Computed values

Compound	System	Functional	Remark	Stable charge from the valence band maximum to the conduction band minimum of InAs [e]
In vacancy near the In-terminated InAs(001)/HfO2 interface	3.5 Å into the InAs from interface 2, the lower cation-terminated (001) face of InAs against HfO2, at a site bonded to 4 As	r2SCAN	one site in one model; shallow levels aren't counted; the defect moves or rebonds away from this site	1